cadmium platinum fluoride (CdPtF6) (P-31c, No. 163) was studied in SevenNet-0 (machine-learned potential), where its ΔHf equals -1.65 eV per atom.
Within PET-OMat-S (machine-learned potential), Mn3PtPdNi7 (Pmmm) (at 1.5 GPa) is found to have a V/N of 12.1 Å³ per atom.
Ga4Al3P6As (R3m, No. 160) (-0.5% biaxial strain in the (10-10) plane) was studied in r²SCAN (remark: doubtful), where its electron effective mass equals 0.37 m₀.
Within SCAN+rVV10, Mn4Pd4Pt5 (I4/m) is found to have a magnetization M of 1.40 Bohr magnetons per atom.